DFT results

| compound | space group | case | functional | remark | result |
|---|---|---|---|---|---|
| gas-phase dissociative ionization e⁻ + TaO(OMe)2 → TaO(OMe)⁺ + OCH3 + 2 e⁻ | - | - | B2GP-PLYP-D3(BJ)//ωB97X-D3(BJ) | not checked against measurements | thermochemical threshold energy at 0 K 12.23 eV |
| *RuCl2(CO)3 + *H → *RuCl(CO)3 + *HCl on Ru(0001) | - | - | r2SCAN+rVV10//rev-vdW-DF2 | the same calculation in rev-vdW-DF2 missed its lab check; only an estimate, as no saddle converged | activation barrier from the separately adsorbed reactants 1.88 eV |
| OH-covered monoclinic HfO2(-111) (2.3 terminal OH nm⁻², 2.3 bridging OH nm⁻²) | - | band of the bend of OH bonded to two Hf (the 2nd highest in wavenumber of 4 such; one mode per cell) at the reacting site after the step O-H* + SiMe3(NMe2) → O-SiMe3* + HNMe2, 1.3 nm² supercell | GGA-PBEsol | not checked against measurements; the product may have lower forms; rough, from few k-points | infrared intensity (per cell, summed over both in-plane directions) 120 km/mol |
| α-quartz SiO2 | P3_221 | complex formed by the hydrogen interstitial and boron at the silicon position, charge +1, spin 1/2, about C1 symmetry, nucleus: Si with 4 O at 1.59 to 1.71 Å, 1.71 Å from the atom with the most spin | DD-PBE0 on HSE06 geometries | HSE06, which gave the structure, may spread the hole too far | net spin on the atom (in its Voronoi cell) -0.006 electrons |
| pseudomorphic Rh_2ML/Ir(111) surface | - | - | RPBE | the added element's arrangement is assumed | work function 4.96 eV |
| α-Al2O3 | R-3c | C on O's site next to Ga on Al's site, charge -2 | r²SCAN | - | Bader charge of Al (one atom 0.9 Å from the defect's centre) 2.46 e; Bader charge of O (one atom 1.5 Å from the defect's centre) -1.65 e; Bader charge of O (one atom 2.1 Å from the defect's centre) -1.70 e; Bader charge of Al (one atom 2.2 Å from the defect's centre) 2.49 e; Bader charge of O (one atom 2.3 Å from the defect's centre) -1.65 e; Bader charge of Al (one atom 2.6 Å from the defect's centre) 2.48 e |
| ion-pair production in the gas phase (e + NFBr2 → NFBr⁺ + Br⁻ + e) | - | - | B2GP-PLYP-D3(BJ)//ωB97X-D3(BJ) | not checked against measurements | thermochemical threshold energy at 0 K 8.22 eV |
| [Mn(NH3)5(H2O)]²⁺ dissolved in water | - | sextet state, octahedral geometry | ωB97M-V/SMD//B3LYP-D4 with no outer waters | - | lowest Wiberg bond order from Mn to ammonia 0.17; highest Wiberg bond order from Mn to ammonia 0.18; Wiberg bond order from Mn to water 0.11 |
| bare W(110) surface | - | bis(ethylcyclopentadienyl)ruthenium adsorbed on a full inhibitor layer of 3-hexyne (bound by hexyne → C6H9* + ½ H2; 3.4 per nm²), less one molecule per cell,, 1.48 nm² surface unit cell | r2SCAN+rVV10 | - | shortest distance from the molecule's H to an inhibitor's H 2.21 Å; height of the precursor's Ru above the undisturbed layer's top heavy atom 1.8 Å; net Bader charge of the adsorbed molecule -0.01 e |
| supported cluster of 3 copper atoms on bare β-Si3N4(0001) | - | putative global minimum, unreacted with the surface | rev-vdW-DF2 | the same calculation in r2SCAN+rVV10 missed its lab check; the surface is metastable, as it has a lower form | binding energy per atom against isolated adatoms (positive if bound) 0.18 eV; energy to detach one atom as an isolated adatom 0.17 eV; energy per atom relative to the bulk metal 0.30 eV; binding energy per atom against free atoms (positive if bound) 3.30 eV |
| silicon-rich hydrogenated amorphous silicon nitride (SiN:H) with 13% H (modelled as Si52N56H16) | - | reaction Si-N + HF → Si-F + H-N of one molecule with one Si-N bond, at one 1.85 Å bond picked for a low transition state, with the attacked Si bonded to 4 N, and the leaving N to 3 Si at angles of 110° and 131° to the bond | PBE0-D3(BJ) on r2SCAN+rVV10 geometries | the glass is a bond-switching model | calculated gap of the cell at Γ (before the molecule comes) 4.08 eV |
| BaIr2Si2 | P21/c | r2SCAN structure, axes b < c < a | LAK + Boltzmann transport with a constant relaxation time | the same calculation in r2SCAN missed its lab check on Hall coefficients for a constant mean free path; so anisotropic that a polycrystal's value can lie far from the mean | ordinary weak-field Hall coefficient at 295 K (negative if electron-like) (averaged over directions) 2.23 ×10⁻¹⁰ m³/C |